DFT results

GGA-PBE predicts that face-centered cubic Ge (pressurized to 1.5 GPa) (remark: doubtful: it includes the strain energy of another functional's geometry) has a relative enthalpy ΔH (vs. diamond structure) of 285.9 meV/atom.